Compound	Case	Functional	Remark	Result
oxygen vacancy in low-density amorphous InGaZnO₄ (5.24 g/cm³)	average of all samples	HISS + transition-state theory with r2SCAN prefactors	a learned potential made the glass; not checked against measurements	diffusion activation energy of the defect (charge state +2, 100–400 °C) 1.84 eV
H interstitial in amorphous In-Ga-Zn-O (In:Ga:Zn = 2:3:1)	174-atom cell, configuration 8	HISS + transition-state theory with r2SCAN prefactors	a learned potential made the glass; the activation energy is too high, to judge by measurements	diffusion activation energy of the defect (charge state +1, 100–400 °C) 1.46 eV; base-10 logarithm of the diffusivity prefactor D_0 in cm²/s in the +1 charge state, 100–400 °C -1.1
H interstitial in amorphous In-Ga-Zn-O (In:Ga:Zn = 1:2:1)	171-atom cell, configuration 7	HISS + transition-state theory with r2SCAN prefactors	a learned potential made the glass; the activation energy is too high, to judge by measurements	diffusion activation energy of the defect (charge state +1, 100–400 °C) 1.13 eV; base-10 logarithm of the diffusivity prefactor D_0 in cm²/s in the +1 charge state, 100–400 °C -1.5
vacant O site in amorphous Ga–Zn oxide (Ga:Zn = 2:1)	168-atom cell, configuration 3	HISS + transition-state theory with r2SCAN prefactors	a learned potential made the glass; not checked against measurements	diffusion activation energy of the defect (charge state +2, 100–400 °C) 1.89 eV; base-10 logarithm of the diffusivity prefactor D_0 in cm²/s in the +2 charge state, 100–400 °C -0.7
V_O in amorphous In-Ga-Zn-O (In:Ga:Zn = 5:1:3 at. ratio)	168-atom cell, configuration 6	r2SCAN + transition-state theory	a learned potential made the glass; not checked against measurements	diffusion activation energy of the defect (charge state +2, 100–400 °C) 0.99 eV; base-10 logarithm of the diffusivity prefactor D_0 in cm²/s in the +2 charge state, 100–400 °C -1.4
H interstitial in amorphous In-Ga-Zn-O (In:Ga:Zn = 5:1:6)	162-atom cell, configuration 6	HSE06 + transition-state theory with r2SCAN prefactors	a learned potential made the glass; the activation energy is too high, to judge by measurements	diffusion activation energy of the defect (charge state +1, 100–400 °C) 1.08 eV; base-10 logarithm of the diffusivity prefactor D_0 in cm²/s in the +1 charge state, 100–400 °C -1.1
V_O in amorphous In-Ga-Zn-O (In:Ga:Zn = 2:1:1 at. ratio)	171-atom cell, configuration 3	HSE06 (relaxed in HSE06) + transition-state theory with r2SCAN prefactors	a learned potential made the glass; not checked against measurements; the highest saddle's energy is only estimated	diffusion activation energy of the defect (charge state +2, 100–400 °C) 1.30 eV; base-10 logarithm of the diffusivity prefactor D_0 in cm²/s in the +2 charge state, 100–400 °C -0.2
vacant O site in amorphous In–Zn oxide (In:Zn = 1:1)	162-atom cell, configuration 7	r2SCAN + transition-state theory	a learned potential made the glass; not checked against measurements; corrected for the glass's own relaxation	diffusion activation energy of the defect (charge state +2, 100–400 °C) 1.27 eV; base-10 logarithm of the diffusivity prefactor D_0 in cm²/s in the +2 charge state, 100–400 °C -1.6
oxygen vacancy in amorphous Ga₂O₃	180-atom cell, configuration 7	DD-PBE0 + transition-state theory with r2SCAN prefactors	a learned potential made the glass; not checked against measurements; corrected for the glass's own relaxation	diffusion activation energy of the defect (charge state +2, 100–400 °C) 1.69 eV; base-10 logarithm of the diffusivity prefactor D_0 in cm²/s in the +2 charge state, 100–400 °C -0.7
interstitial H in amorphous In-Zn oxide (In:Zn = 2:1)	mean over samples	r2SCAN + transition-state theory	a learned potential made the glass; the activation energy is too high, to judge by measurements	diffusion activation energy of the defect (charge state +1, 100–400 °C) 1.27 eV
interstitial hydrogen in amorphous indium gallium oxide (In:Ga = 1:1)	180-atom cell, configuration 4	HISS + transition-state theory with r2SCAN prefactors	a learned potential made the glass; the activation energy is too high, to judge by measurements	diffusion activation energy of the defect (charge state +1, 100–400 °C) 1.48 eV; base-10 logarithm of the diffusivity prefactor D_0 in cm²/s in the +1 charge state, 100–400 °C -0.8
V_O in amorphous In-Ga-Zn-O (In:Ga:Zn = 1:3:2 at. ratio)	average of all samples	HSE06 (relaxed in HSE06) + transition-state theory with r2SCAN prefactors	a learned potential made the glass; not checked against measurements	diffusion activation energy of the defect (charge state +2, 100–400 °C) 1.58 eV